formula; space group; system; theory; remark; result
SnSi₁₁; C222; (001) in-plane biaxial strain of +0.8%; r²SCAN; doubtful; energy relative to the unstrained cell 1.473 meV/atom
TiO2-II; Pbcn; -2.4% biaxial strain in the (010) plane; GGA-PBEsol; -; "energy relative to the unstrained cell 13.75 meV/atom; mean in-plane stress, positive in tension -8.747 GPa"
NaCrSe₂; R-3m; uniaxial [1-100] strain of -1.5%; MACE-MPA-0 (machine-learned potential); -; "energy relative to the unstrained cell 1.254 meV/atom; uniaxial stress, positive in tension -1.259 GPa"
Fe₂CoPdNi₄; Pmmm; -2.25% strain along [010], no Poisson relaxation; PET-OMat-S (machine-learned potential); -; "energy relative to the unstrained cell 4.463 meV/atom; uniaxial stress, positive in tension -5.174 GPa"
SnGeN₂; Ima2; (001) in-plane biaxial strain of +1.5%; SevenNet-l3i5 (machine-learned potential); -; "energy relative to the unstrained cell 3.706 meV/atom; mean in-plane stress, positive in tension 2.634 GPa"
PtZrSSe₃; -; sheet, biaxially strained in plane by +1.5%; PET-OMAD-S (machine-learned potential); -; "energy relative to the unstrained cell 3.782 meV/atom; mean in-plane stress, positive in tension 1.069 N/m"
MgCdS₂; P3m1; uniaxial [11-20] strain of -3%; GGA-PBEsol; -; "energy relative to the unstrained cell 3.549 meV/atom; uniaxial stress, positive in tension -1.549 GPa"
In₂Al₄AsPSb₄; P3m1; under +1.12% shear between [1-100] and [11-20]; r²SCAN; doubtful: it includes the strain energy of another functional's geometry; energy relative to the unstrained cell 0.236 meV/atom
MnZrO₃; R-3; uniaxial [1-100] strain of -1.6%; rigid-ion Morse (force field); -; "energy relative to the unstrained cell 1.965 meV/atom; uniaxial stress, positive in tension -3.076 GPa"
Sr2CuO4; I4/mmm; -1.5% uniaxial strain along [001]; PET-OMat-S (machine-learned potential); -; "energy relative to the unstrained cell 1.689 meV/atom; uniaxial stress, positive in tension -2.805 GPa"
HfZrV₂Si₂Ge₂; Pmm2; uniaxial [001] strain of -1.5%; PET-OMAD-S (machine-learned potential); -; "energy relative to the unstrained cell 1.178 meV/atom; uniaxial stress, positive in tension -1.662 GPa"
ilmenite magnesium titanate; -; uniaxial [11-20] strain of -1%; rigid-ion Morse (force field); -; "energy relative to the unstrained cell 0.849 meV/atom; uniaxial stress, positive in tension -2.554 GPa"